First-principles data

compound & space group & case & functional & remark & result \\
\hline
L12 MnNi3 & Pm-3m & +1% uniaxial strain along [110] & r²SCAN & without LO-TO splitting & top optical phonon 298 cm-1 \\
ordered AlP$_{0.5}$Sb$_{0.5}$ & R3m & at 4 GPa & GW (G0W0@r2SCAN) & - & computed band gap 0.80 eV \\
Ag$_2$BaGeCl$_6$ & R3 & - & B3PW91 & - & computed band gap 4.61 eV \\
Mg$_4$Pt$_3$AuGa$_2$ & C2 & - & HSE12s & - & computed band gap 0.00 eV \\